Simulation summary

When Rh in an interstitial position in baddeleyite-type hafnium dioxide (net spin 1 μB at charge 0 and 0 μB at charge -1) is calculated with r²SCAN (remark: one charge is never the lowest (negative U); one vibration describes it poorly; the host also self-traps holes; such values missed their lab check), the PL FWHM (0 K, hole capture, initial charge -1) is 0.38 eV.